Calculated properties

[DFT-r2SCAN] NbV2SiC4 [P3m1]: formation energy = -0.04 eV atom⁻¹
[DFT-r2SCAN] NaICl2 [R-3m]: formation energy = -1.02 eV atom⁻¹
[DFT (LDA)] CdHg3SeTe3 [R3m]: formation energy = -0.21 eV atom⁻¹
[MACE-MPA-0 (machine-learned potential)] monoclinic Cs₂Ag₂HfSe₂S₂ [C2, #5]: formation energy = -1.04 eV atom⁻¹
[TM] rhombohedral CsKPtH₂ [R3m, #160]: formation energy = -0.19 eV atom⁻¹
[DFT-r2SCAN] BaZnAlSi2 [I-4m2]: formation energy = -0.29 eV atom⁻¹
[PET-MAD-S 1.6 (machine-learned potential)] TaV5Sn6 [Immm]: formation energy = -0.05 eV atom⁻¹
[DFT-HSE06] MgMoTeO6 [P312]: formation energy = -1.62 eV atom⁻¹
[DFT-PBEsol] ErMnCo4 [F-43m]: formation energy = -0.05 eV atom⁻¹
[DFT-PBEsol] CuAuCdSnTe4 [I-4]: formation energy = -0.14 eV atom⁻¹
[SOGGA] rhombohedral Cd₃HgSb₄P₄ [R3m, #160]: formation energy = 0.13 eV atom⁻¹
[DFT-PBEsol] orthorhombic Zr₄ZnAg₃In₄ [Imm2, #44]: formation energy = -0.26 eV atom⁻¹
[DFT-r2SCAN] tetragonal CsLiPdH₂ [I4mm, #107]: formation energy = -0.23 eV atom⁻¹
[PBEsol+D3(BJ)] hexagonal AgIn₅ [P6̄2m, #189]: formation energy = 0.06 eV atom⁻¹
[DFT-PBEsol] Zr2TiAg3Zn3In3 [Cmm2]: formation energy = -0.19 eV atom⁻¹
[r2SCAN+rVV10] tetragonal BiNbO₄ (bismuth orthoniobate) [I4₁/a, #88]: formation energy = -2.34 eV atom⁻¹
[RPA@r2SCAN] VMo [Fd-3m]: formation energy = -0.11 eV atom⁻¹
[DFT-HSE06] cubic Cs₃NaTe [Pm3̄m, #221]: formation energy = -0.60 eV atom⁻¹
[WC] cubic NaAg₃ZrSe₄ [P4̄3m, #215]: formation energy = -0.66 eV atom⁻¹
[r2SCAN-L] tetragonal MgGa₂Se₄ (magnesium gallium selenide) [P4̄2m, #111]: formation energy = -0.87 eV atom⁻¹
[DFT-PBEsol] In2Ga3N5 [R3m]: formation energy = -0.27 eV atom⁻¹
[DFT-PBEsol] cubic BaSrZrNbO₆ [F4̄3m, #216]: formation energy = -3.13 eV atom⁻¹
[r2SCAN+rVV10] MoAg3 [Pmmm]: formation energy = 0.49 eV atom⁻¹
[DFT-r2SCAN] InGa4N5 [R3m]: formation energy = -0.48 eV atom⁻¹
[DFT-PBEsol] monoclinic CdZnHg₂SeTe₃ [Cm, #8]: formation energy = -0.29 eV atom⁻¹
[DFT (LDA)] Zr2AsP [R3m] (remark: doubtful: it includes the strain energy of another functional's geometry): formation energy = -1.40 eV atom⁻¹
[MACE-MPA-0 (machine-learned potential)] Cd2BeSSe2 [P3m1]: formation energy = -0.63 eV atom⁻¹
[DFT-r2SCAN] rhombohedral La₄Ga₂Al [R3̄m, #166]: formation energy = -0.43 eV atom⁻¹
[DFT (LDA)] orthorhombic La₄CdNiO₄ [Cmmm, #65]: formation energy = -2.45 eV atom⁻¹
[DFT-r2SCAN] rhombohedral LaNaS₂ [R3m, #160]: formation energy = -2.08 eV atom⁻¹
[r2SCAN+rVV10] orthorhombic MoMnIrNi [Pmmm, #47] (remark: doubtful): formation energy = -0.18 eV atom⁻¹
[PET-MAD-S 1.6 (machine-learned potential)] orthorhombic GaAlBP₃ [Imm2, #44]: formation energy = -0.37 eV atom⁻¹